r²SCAN run on Ti₃Pt₂NiSi₃ (P3m1), uniaxial strain ∥ [112̄0]: -1% (remark: doubtful) finished: electron effective mass m* = 1.95 m₀